DFT results

Within DFT (r2SCAN), interstitial O in HfO2 (Pca21) (net spin 0 μB at charge +2 and 1 μB at charge +1, in a metastable form at charge +1) (remark: a lower electronic state was found; one charge is never the lowest (negative U); such energies were too low in their lab check) is found to have a vertical photoluminescence energy for electron capture at charge +2 of 0.83 eV and a vertical absorption energy for exciting a valence band electron to the defect at charge +2 of 4.11 eV.